DFT results

formula & system & method & remark & log10 of the ratio of the uptake rate on W(110) to that on SiO$_2$ at 150 °C & log10 of the ratio of the uptake rate on W(110) to that on SiO$_2$ at 250 °C & log10 of the ratio of the uptake rate on W(110) to that on SiO$_2$ at 350 °C \\
\hline
clean (110) surface of tungsten in comparison with amorphous SiO$_2$ bearing 4.1 OH per square nanometer & initial uptake of HfCl4 after the inhibitor 1,3-dimethylimidazol-2-ylidene (100 Pa; a layer with a one-molecule gap in each cell wherever it stays, which leaves SiO2 with none), p$_{precursor}$ = 10 Pa & transition-state theory on optB88-vdW//r2SCAN+rVV10 (no better than guessing on published processes) & r2SCAN+rVV10 missed its lab check on sticking probabilities; first steps on ideal surfaces, not a film's selectivity; one patch of a glass that a learned potential made; the slab has a lower form; this approach missed its lab check on selectivity; uptake on SiO2 may be too high; uptake on W(110) may be too high & 0.0 & 0.0 & -0.5 \\